First-principles data

A 2D form of MnBi$_{2}$Te$_{4}$ (2L, θ = 0°, Te aligned over a deeper Te atom) was studied in r²SCAN+rVV10, where its ionization energy equals 4.7 eV.
Within rev-vdW-DF2, a 2D form of moly disulfide (two stacked monolayers, same orientation, sulfur over hollow sites) (remark: doubtful) is found to have an ionization energy of 5.5 eV.
Within HSE06 hybrid DFT, a 2D form of ScSbTe$_{3}$ (bilayer, 180° twist, Te on top of Sb) (remark: doubtful: the step to a band edge, which was taken from another method's bands, may not hold here) is found to have an ionization energy of 3.6 eV.
Within r²SCAN+rVV10, a 2D form of plumbous bromide (bilayer, parallel stacking, Br over Br) is found to have an ionization energy of 7.3 eV.
Within HSE06 hybrid DFT, a 2D form of MoSTe (two stacked monolayers, same orientation, tellurium over hollow sites) (remark: doubtful) is found to have an ionization energy of 6.2 eV.
Within r²SCAN+D3(BJ), a sheet of InGaSeTe (two layers, parallel, Se over a hollow) (remark: doubtful) is found to have an ionization energy of 5.1 eV.
A 2D form of MoSSe (bilayer, 180° twist, S on top of Mo) was studied in HSEsol (remark: doubtful), where its ionization energy equals 4.9 eV.
Within r²SCAN+rVV10, a sheet of BiSbSe2Te (two layers, parallel, Se over Se) is found to have an ionization energy of 5.7 eV.